When the Ta_{Zn} defect in B4 zinc(II) oxide (charge +3, atom: Zn with 3 O at 1.90 Å, 5.4 Å from the defect) is calculated with PBEsol ΔSCF on r2SCAN geometries (remark: such values missed their lab check, which had only other elements), the E_B(Zn 2p) − E_B(Zn 2p, perfect crystal) is 1.57 eV.

We ran r²SCAN on S substituting for Ni at the metastable form of the coincidence interface of Si-terminated NiSi2(111) with N-terminated TiN(111) (most energetically favourable site, 1 impurity atom per 0.88 nm², cell matching 7:12, misorientation 10.9°, strain on TiN -2.8%/-2.8%) (remark: an idealized interface, with no sites tried inside the TiN; the clean interface may be only metastable) and found that its shortest S–Ni interatomic distance involving the solute is 2.19 Å, its shortest S–Si interatomic distance involving the solute is 2.22 Å, its shortest S–N interatomic distance involving the solute is 2.59 Å, its Bader charge of the S solute is -1.16 e and its atomic volume of the S solute (Voronoi) is 14.4 Å3.

When the reaction Al-N + HCl → Al-Cl + H-N of one molecule with one Al-N bond in amorphous-phase AlN (for one 1.85 Å bond chosen for a low-energy transition state, attacked Al bonded to 4 N, leaving N bonded to 4 Al at 88°, 92° and 113° to that bond) is calculated with r2SCAN+rVV10 (remark: a learned potential made the glass; other bonds change too; the molecule falls apart with no barrier; the attacked bond doesn't fully break), the zero-point contribution to the energy of reaction (referenced to the isolated molecule and pristine glass) is 0.16 eV.

When the B_{i} defect in c-indium(III) oxide (charge state +3) is calculated with HSE06, the interatomic distance r_B–In (2nd nearest In) is 2.70 Å and the k_stretch(B–In) for the 2nd closest In atom to B is 4.9 eV/Å².

We ran B3LYP-D4/C-PCM on the intermediate in the aqueous oxidation of the Si-Si bond of SiHF-Si on an edge of a ten-atom cage cut from silicon and capped with H, as on a (100) face (a cluster model of silicon) by HO2⁻ (3 further explicit waters, etchant at 1 mol/L, multistep oxidation; at this point: adduct) and found that its distance between the central Si and the leaving Si is 2.355 Å, its Si-O bond length (entering group) is 1.859 Å and its angle subtended at the central atom by the added group and the leaving group is 95 degrees.

We ran r2SCAN+rVV10//rev-vdW-DF2 on the reaction AlH(CH3)2* → AlH(CH3)* + CH3* on Al-terminated θ-CuAl2(001) precovered with 15.7 Al per nm² (simulation cell of 1.46 nm² in the surface plane) (remark: this method puts whole depositions too far uphill) and found that its reaction energy with each species adsorbed separately is -0.19 eV.

When the gas-phase dissociative electron attachment e⁻ + AlH(nPr) → AlH⁻ + nPr is calculated with B2GP-PLYP-D3(BJ)//ωB97X-D3(BJ) (remark: not checked against measurements), the E_th (thermochemical, 0 K) is 1.64 eV.

When Si-terminated TiSi(210) (lattice constants b < c < a) with adsorbed TiI3 is calculated with RPBE//rev-vdW-DF2 (remark: the same calculation in rev-vdW-DF2 missed its lab check), the adsorption energy, with more negative values meaning stronger binding is -2.11 eV and the formation energy referenced to solid Ti and gas-phase HI and H2 is -4.70 eV.